orthorhombic Ca2MgPAs in Cmc21, no. 36, neutral phosphorus vacancy defect, periodic cell with 30 atoms | HSE06 hybrid DFT | computed widest gap near the Fermi level 1.419 eV | computed gap between filled and empty levels 0.000 eV
YSc2In3N6 in P4/mmm, neutral Sc vacancy, 48-atom cell | DFT (PBEsol) (remark: doubtful: the moment doesn't fit the electron count, so bands are partly filled on this k-mesh) | net spin moment of the cell 2.036 μB | largest spin moment on one atom 0.187 μB
tetragonal Y4MnRe5Ni2Si8 in I-42m, no. 121 | r2SCAN meta-GGA | volume 16.4 Å³/atom
rhombohedral Mg2IrInO6 in R3, no. 146 | PBEsol+SOC (remark: not the ground state; doubtful) | largest spin moment on one atom 0.053 μB | largest orbital moment on one atom, in size 0.015 μB
tetragonal B5N4P in I-4, no. 82, (1 0 0) face, 6.0 Å thick | DFT-LDA | ionization potential 5.49 eV
rhombohedral AcOH in R-3m, no. 166, (10-10) face, 6.0 Å thick | MACE-MPA-0 (machine-learned potential) | surface energy 0.93 J/m2
NbWB in Cmcm, (100) surface, 8.1 Å film | HSE06 hybrid DFT | work function 4.20 eV
rhombohedral Ca2Pt3Sn in R-3m, no. 166 | r2SCAN+rVV10 | density of states within about 0.4 eV of the Fermi level 0.419 states/eV per atom